{"formula": "intermetallic Y₁₂Co₆Bi", "sg": "#204", "xc": "r²SCAN", "principal component of the electric field gradient at the yttrium site [×10²¹ V/m²]": -5.58, "EFG asymmetry (Y)": 0.24, "principal component of the electric field gradient at the cobalt site [×10²¹ V/m²]": 6.18, "EFG asymmetry (Co)": 0.95, "magnitude of the Co quadrupole coupling constant [MHz]": 62.7, "maximum cobalt nuclear quadrupole resonance (NQR) frequency [MHz]": 12.2}
{"formula": "intermetallic Ti₉ZnGa₂", "sg": "#123", "xc": "r²SCAN", "principal component of the electric field gradient at the zinc site [×10²¹ V/m²]": -0.18, "EFG asymmetry (Zn)": 0.00, "magnitude of the Zn quadrupole coupling constant [MHz]": 0.532, "maximum zinc nuclear quadrupole resonance (NQR) frequency [MHz]": 0.160, "principal component of the electric field gradient at the gallium site [×10²¹ V/m²]": -0.48, "EFG asymmetry (Ga)": 0.00}
{"formula": "PrCo₂P₂ (praseodymium cobalt phosphide)", "sg": "#139", "xc": "r²SCAN", "principal component of the electric field gradient at the cobalt site [×10²¹ V/m²]": -1.94, "EFG asymmetry (Co)": 0.00, "magnitude of the Co quadrupole coupling constant [MHz]": 19.7, "maximum cobalt nuclear quadrupole resonance (NQR) frequency [MHz]": 4.23, "principal component of the electric field gradient at the phosphorus site [×10²¹ V/m²]": 3.48, "EFG asymmetry (P)": 0.00}
{"formula": "NaTlPbCl₆ (sodium thallium lead chloride)", "sg": "#163", "xc": "r2SCAN+rVV10", "principal component of the electric field gradient at the sodium site [×10²¹ V/m²]": 0.134, "EFG asymmetry (Na)": 0.00, "magnitude of the Na quadrupole coupling constant [MHz]": 0.336, "maximum sodium nuclear quadrupole resonance (NQR) frequency [MHz]": 0.168, "principal component of the electric field gradient at the thallium site [×10²¹ V/m²]": 1.08, "EFG asymmetry (Tl)": 0.00}
{"formula": "intermetallic Ti₂CuZn₆", "sg": "#65", "xc": "r²SCAN", "principal component of the electric field gradient at the titanium site [×10²¹ V/m²]": -3.12, "EFG asymmetry (Ti)": 0.87, "magnitude of the Ti quadrupole coupling constant [MHz]": 18.6, "maximum titanium nuclear quadrupole resonance (NQR) frequency [MHz]": 3.66, "principal component of the electric field gradient at the copper site [×10²¹ V/m²]": -0.74, "EFG asymmetry (Cu)": 0.54}
{"formula": "C₁₄H₁₀CuN₂O₈", "sg": "#2", "xc": "r2SCAN+rVV10", "principal component of the electric field gradient at the nitrogen site [×10²¹ V/m²]": -1.91, "EFG asymmetry (N)": 0.85, "magnitude of the N quadrupole coupling constant [MHz]": 0.946, "maximum nitrogen nuclear quadrupole resonance (NQR) frequency [MHz]": 0.912, "principal component of the electric field gradient at the copper site [×10²¹ V/m²]": -6.73, "EFG asymmetry (Cu)": 0.43}
{"formula": "intermetallic BaNiSn₃", "sg": "#107", "xc": "r²SCAN", "principal component of the electric field gradient at the barium site [×10²¹ V/m²]": 1.84, "EFG asymmetry (Ba)": 0.00, "magnitude of the Ba quadrupole coupling constant [MHz]": 10.5, "maximum barium nuclear quadrupole resonance (NQR) frequency [MHz]": 5.25, "principal component of the electric field gradient at the nickel site [×10²¹ V/m²]": -1.92, "EFG asymmetry (Ni)": 0.00}
{"formula": "LaNb2Fe9", "sg": "R-3m", "xc": "r²SCAN", "principal component of the electric field gradient at the lanthanum site [×10²¹ V/m²]": -6.50, "EFG asymmetry (La)": 0.00, "magnitude of the La quadrupole coupling constant [MHz]": 32.4, "maximum lanthanum nuclear quadrupole resonance (NQR) frequency [MHz]": 6.94, "principal component of the electric field gradient at the niobium site [×10²¹ V/m²]": 1.17, "EFG asymmetry (Nb)": 0.00}